Simulation summary

Q: What does PBEsol give for a film, in (11-20) orientation, of Mg3Pd (around 12 Å in thickness) (remark: doubtful)?
A: The density of states within about 0.2 eV of the Fermi level is 0.528 states/eV per atom.

Q: What does rVV10 give for a sheet of Lu2CAt2 in P-3m1 (3 layers)?
A: The density of states within about 0.2 eV of the Fermi level is 0.104 states/eV per atom.

Task: estimate the PBEsol result for a (100) slab of UPTe in I4/mmm, no. 139 (film thickness 8.0 Å).
Answer: density of states within about 0.2 eV of the Fermi level 1.679 states/eV per atom, spin polarisation near the Fermi level 62.76 % and largest spin moment on one atom 1.452 μB

Task: estimate the BEEF-vdW result for HfV2P in Cmcm, no. 63.
Answer: density of states within about 0.2 eV of the Fermi level 0.498 states/eV per atom

Task: estimate the PBEsol result for a film, in (100) orientation, of TaRuRhGe (around 8 Å in thickness).
Answer: density of states within about 0.2 eV of the Fermi level 0.736 states/eV per atom

Q: What does r²SCAN give for the (110) surface of TaNbW2 in P4/mmm (9.1 Å film)?
A: The density of states within about 0.2 eV of the Fermi level is 0.801 states/eV per atom.

Task: estimate the r²SCAN result for a film, in (11-20) orientation, of CuFeSb (around 8 Å in thickness).
Answer: density of states within about 0.2 eV of the Fermi level 0.511 states/eV per atom, spin polarisation near the Fermi level -14.01 % and largest spin moment on one atom 3.169 μB

Task: estimate the mBEEF result for Sc2SiSe in Cmcm, no. 63.
Answer: density of states within about 0.2 eV of the Fermi level 0.448 states/eV per atom